Calculated properties

DFT (PBEsol) predicts that B2 NiGa has a calculated density of 8.99 g cm⁻³, a signed distance to the hull of all other phases (positive above) of 37 meV/atom and an electronic DOS g(E$_F$) of 0.42 per eV per atom. r2SCAN meta-GGA gives Sc$_5$Rh$_2$In$_4$ intermetallic (space group Pbam) a calculated density of 6.56 g cm⁻³, a signed distance to the hull of all other phases (positive above) of -4 meV/atom, a cohesive energy (E$_{coh}$) of 4.46 eV/atom and an electronic DOS g(E$_F$) of 0.45 per eV per atom. DFT (PBEsol) predicts that V3SiC2 (space group P63/mmc) has a calculated density of 5.52 g cm⁻³, a signed distance to the hull of all other phases (positive above) of 41 meV/atom and an electronic DOS g(E$_F$) of 0.70 per eV per atom. r2SCAN meta-GGA gives LaTi$_2$Rh$_2$ intermetallic (space group I4/mmm) a calculated density of 7.34 g cm⁻³, a signed distance to the hull of all other phases (positive above) of 40 meV/atom, a cohesive energy (E$_{coh}$) of 5.52 eV/atom and an electronic DOS g(E$_F$) of 0.93 per eV per atom. r2SCAN meta-GGA gives Sc$_2$GeSe (space group I4$_1$/amd) a calculated density of 4.83 g cm⁻³, a signed distance to the hull of all other phases (positive above) of -5 meV/atom, a cohesive energy (E$_{coh}$) of 5.05 eV/atom and an electronic DOS g(E$_F$) of 0.14 per eV per atom. r²SCAN+rVV10 gives Ag$_2$CdSiTeS$_3$ (space group Cm) a calculated density of 5.07 g cm⁻³, a signed distance to the hull of all other phases (positive above) of 77 meV/atom and a cohesive energy (E$_{coh}$) of 3.45 eV/atom. r2SCAN meta-GGA predicts that maslovite (BiPtTe) has a calculated density of 11.62 g cm⁻³, a signed distance to the hull of all other phases (positive above) of -7 meV/atom, a cohesive energy (E$_{coh}$) of 3.78 eV/atom and an electronic DOS g(E$_F$) of 0.47 per eV per atom. In experiments on BiPtTe (maslovite, Pa-3), the density is 11.81 g/cm³. r²SCAN+rVV10 predicts that Ge$_2$Cl$_3$F (space group P$\bar{1}$) has a calculated density of 2.94 g cm⁻³, a signed distance to the hull of all other phases (positive above) of 51 meV/atom and a cohesive energy (E$_{coh}$) of 3.36 eV/atom. r2SCAN meta-GGA gives K3Au3Sb2 (space group R-3m) a calculated density of 6.46 g cm⁻³, a signed distance to the hull of all other phases (positive above) of -29 meV/atom and a cohesive energy (E$_{coh}$) of 2.79 eV/atom. r2SCAN meta-GGA predicts that Hf$_{15}$Ti$_{16}$MnAl$_{16}$ intermetallic (space group P$\bar{3}$m1) (no spin) has a calculated density of 7.63 g cm⁻³, a cohesive energy (E$_{coh}$) of 5.13 eV/atom and an electronic DOS g(E$_F$) of 0.872 per eV per atom. r2SCAN meta-GGA gives Mg$_{36}$MoIr$_{17}$ intermetallic (space group P4/mmm) (no spin) a calculated density of 7.77 g cm⁻³, a cohesive energy (E$_{coh}$) of 3.78 eV/atom and an electronic DOS g(E$_F$) of 0.333 per eV per atom. r2SCAN meta-GGA gives Ni5RhIn3Pb3 (space group Pmm2) a calculated density of 10.34 g cm⁻³, a signed distance to the hull of all other phases (positive above) of 55 meV/atom, a cohesive energy (E$_{coh}$) of 3.79 eV/atom and an electronic DOS g(E$_F$) of 0.55 per eV per atom. r²SCAN+U gives BaNiO2 (space group Cmcm, orthorhombic) a calculated density of 6.03 g cm⁻³ and a signed distance to the hull of all other phases (positive above) of 22 meV/atom. r²SCAN+U predicts that strontium manganese oxide (Sr$_5$Mn$_5$O$_{13}$) (space group P4/m) has a calculated density of 5.40 g cm⁻³ and a signed distance to the hull of all other phases (positive above) of 4 meV/atom. r²SCANh predicts that Sr$_3$MgZr$_4$(AsO$_4$)$_8$ (space group Cm) (no spin) has a calculated density of 4.21 g cm⁻³. r2SCAN meta-GGA gives Mo$_3$Ru intermetallic (space group Pm$\bar{3}$n) a calculated density of 10.60 g cm⁻³, a signed distance to the hull of all other phases (positive above) of 72 meV/atom, a cohesive energy (E$_{coh}$) of 5.74 eV/atom and an electronic DOS g(E$_F$) of 1.00 per eV per atom. r2SCAN meta-GGA gives barium aluminum silicide (Ba$_2$AlSi) (space group Amm2) a calculated density of 3.94 g cm⁻³, a signed distance to the hull of all other phases (positive above) of 34 meV/atom, a cohesive energy (E$_{coh}$) of 3.48 eV/atom and an electronic DOS g(E$_F$) of 0.36 per eV per atom. r2SCAN meta-GGA predicts that NdNi4Cu (space group Cmmm, orthorhombic) has a calculated density of 8.80 g cm⁻³, a signed distance to the hull of all other phases (positive above) of 14 meV/atom and an electronic DOS g(E$_F$) of 0.78 per eV per atom. r2SCAN meta-GGA gives RbAgZrS3 (space group Cmcm) a calculated density of 4.35 g cm⁻³, a signed distance to the hull of all other phases (positive above) of 37 meV/atom and a cohesive energy (E$_{coh}$) of 4.38 eV/atom. r²SCAN+U predicts that strontium copper oxide (Sr$_4$Cu$_2$O$_7$) (space group C2/m) has a calculated density of 5.41 g cm⁻³, a signed distance to the hull of all other phases (positive above) of 6 meV/atom and an electronic DOS g(E$_F$) of 0.09 per eV per atom. r2SCAN meta-GGA gives chromium titanium fluoride (CrTi$_2$F$_9$) (space group P$\bar{3}$m1) a calculated density of 3.02 g cm⁻³ and a cohesive energy (E$_{coh}$) of 5.18 eV/atom. r2SCAN meta-GGA gives ε-Cu$_3$Sb (space group Pmmn) a calculated density of 8.88 g cm⁻³, a signed distance to the hull of all other phases (positive above) of 101 meV/atom, a cohesive energy (E$_{coh}$) of 3.46 eV/atom and an electronic DOS g(E$_F$) of 0.26 per eV per atom. r2SCAN meta-GGA gives scandium indium sulfide (Sc$_3$InS) (space group Pnma) a calculated density of 4.40 g cm⁻³, a signed distance to the hull of all other phases (positive above) of 7 meV/atom, a cohesive energy (E$_{coh}$) of 4.62 eV/atom and an electronic DOS g(E$_F$) of 0.62 per eV per atom. r2SCAN meta-GGA gives lithium tungsten oxide (LiW$_2$O$_6$) (space group Immm) a calculated density of 7.59 g cm⁻³, a signed distance to the hull of all other phases (positive above) of 5 meV/atom, a cohesive energy (E$_{coh}$) of 6.17 eV/atom and an electronic DOS g(E$_F$) of 0.16 per eV per atom.